Compound; Symmetry; Case; Theory; Nearest-neighbour Cu–S distance, charge state +1 [Å]; Nearest-neighbour Cu–S distance, charge state 0 [Å]
2H-MoS2; P63/mmc; interstitial Cu; HSE06; 2.15; 2.15